Computed values

gaseous CF3CF2CH3⁺, doublet, cation of: 1,1,1,2,2-pentafluoropropane
functional: ωB97X-D3(BJ)
highest Hirshfeld spin population on one C atom that bears no H: 0.29
Hirshfeld spin population on each F atom: 0.08